First-principles data

Task: estimate the rVV10 result for trigonal Re3Se4Te2 (space group No. 164).
Answer: formation energy per atom 0.19 eV per atom

Task: estimate the MS0 result for tetragonal IrNiCu (space group No. 107).
Answer: average volume per atom 11.9 Å^3/atom